Computed values

Q: What does PBEsol give for Ti on Al's site at the 1/2⟨110⟩ 60° dislocation in Al in Fm-3m (Burgers vector 1/2⟨110⟩, line along ⟨110⟩, glide plane (111), one defect per 8.5 Å of line)?
A: The distance from Ti to its nearest atom (in the bulk) is 2.80 Å and the Löwdin charge of Ti (in the bulk) is 0.48 e.

Q: What does r²SCAN give for Ti_i in amorphous AlN (charge +2, mean over cells' lowest sites) (remark: this method missed its lab check; a learned potential made the glass)?
A: The distance from Ti to its nearest atom is 1.87 Å.